Ga-Zn-O in the amorphous phase (Ga:Zn at. ratio 1:1), O atom (bonded to 1 Ga and 2 Zn; 3.83 Å from the defect) at interstitial H (charge +1; as a hydroxyl; nearest metals Zn at 2.5 Å, Ga at 2.5 Å, Zn at 2.5 Å, Zn at 2.6 Å and Ga at 2.8 Å) by HSE06 on r2SCAN geometries (remark: such values missed their lab check; a learned potential made the glass; includes a lasting rearrangement of the glass) => C_Q(¹⁷O) 5.28 MHz
Ga-Zn-O in the amorphous phase (Ga:Zn at. ratio 1:2), O atom (bonded to 3 Zn at 1.90 to 1.93 Å), no defects, quench #7 by r2SCAN with semicore states (remark: such values missed their lab check; a learned potential made the glass) => C_Q(¹⁷O) 4.35 MHz
amorphous oxide with a metal composition of In:Ga:Zn = 1:2:1, O atom (bonded to 2 In, 1 Ga and 1 Zn at 1.92 to 2.18 Å), no defects, quench #7 by LAK on r2SCAN geometries (remark: such values missed their lab check; a learned potential made the glass; the sign means little, as η is near 1) => C_Q(¹⁷O) -1.65 MHz
Ga-Zn-O in the amorphous phase (Ga:Zn at. ratio 1:5), O atom (bonded to 1 Ga and 3 Zn; 3.18 Å from the defect) at an O vacancy holding one H (charge -1; as H on metal; the missing O was bonded to 4 Zn; nearest metals Zn at 1.6 Å, Zn at 1.7 Å, Zn at 1.7 Å, Zn at 2.2 Å and Zn at 3.5 Å) by r²SCAN (remark: such values missed their lab check; a learned potential made the glass; metals trap two of the electrons, and in HSE06 such forms are almost never as stable as charge +1) => C_Q(¹⁷O) -3.49 MHz, electric field gradient asymmetry parameter 0.66